Simulation summary

r2SCAN predicts that Ge3P4 (Fd-3m) has a V/N of 19.3 Å³ per atom. SevenNet-0 (machine-learned potential) gives CsSc2F7 (Cmmm, No. 65) a V/N of 15.5 Å³ per atom.